First-principles data

r²SCAN gives an O atom (neighbours Zn at 1.88 Å (which has 4 O), Zn at 1.92 Å (4 O), Zn at 1.98 Å (4 O), Zn at 2.14 Å (5 O); 3.51 Å from the defect) at an O vacancy (charge 0; the missing O was bonded to 1 In, 1 Ga and 2 Zn; nearest metals Zn at 1.7 Å, Zn at 1.7 Å, Ga at 1.7 Å, In at 2.4 Å and In at 3.4 Å) in melt-quenched amorphous InGaZnO4 (quench rate 270 K/ps) (remark: such values missed their lab check; a learned potential made the glass; includes a lasting rearrangement of the glass; the sign means little, as η is near 1) a ¹⁷O quadrupolar coupling constant C_Q of 3.39 MHz and an EFG tensor asymmetry of 0.91.